Q: What does RPBE//r2SCAN+rVV10 give for the reaction La-O-H* + ZnEt2 → La-O-ZnEt* + C2H6 (next cycle's ligand exchange; following O-H* + LaCp3 → O-La(C5H5)2* + CpH and then O-La(C5H5)2* + H2O → O-La(C5H5)(OH)* + CpH and then O-La(C5H5)(OH)* + H2O → O-La(OH)2* + CpH; the grafted La is bonded to two O and two OH of the surface) on α-cristobalite SiO₂(101) with a single-silanol surface concentration of 4.9 × 10¹⁴ cm⁻² (periodic cell with a 1.63 nm² cross section) (remark: r2SCAN+rVV10 missed its lab check on barriers; a higher saddle may lie on the way; other bonds change too; the starting surface has a lower form)?
A: The activation energy from the adsorbed state is 0.08 eV.